aqueous [TiO2Cl(OH)]²⁻, tetrahedral, singlet by ωB97M-V/SMD//B3LYP-D4 with no outer waters → Wiberg bond order from Ti to Cl 0.58, Wiberg bond order from Ti to oxo 1.48, Wiberg bond order from Ti to hydroxide 0.69